{"formula": "Ta11W3Pt2Se2", "sg": "P4mm", "case": "wavelength: 633, thickness: 10", "xc": "r2SCAN+rVV10, for the best-conducting or the mean polarisation", "energy of the lowest plasmon for the best-conducting or the mean polarisation [eV]": 23.33}
{"formula": "CaLi2SiO4", "sg": "I-42m, no. 121", "case": "species: Li", "xc": "r2SCAN", "energy to give off solid Li [eV per Li atom]": 3.43, "mass that the first step gives off as Li [%]": 4.8}